Calculated properties

[GFN1-xTB (tight binding)] AlB5N6 [Amm2], at 1.5 GPa: calculated energy band gap = 0.82 eV
[HSEsol] HfZrS4 [P-3m1], +0.8% biaxial strain in the (0001) plane: calculated energy band gap = 1.47 eV
[HSE06@PBE] h-BN [P63/mmc], -2% biaxial strain in the (0001) plane: calculated energy band gap = 4.95 eV [measured: unstrained BN (hexagonal, P63/mmc): band gap = 6.0 eV (direct)]
[r²SCAN] HgAsSe2 [R-3m, #166]: calculated energy band gap = 0.00 eV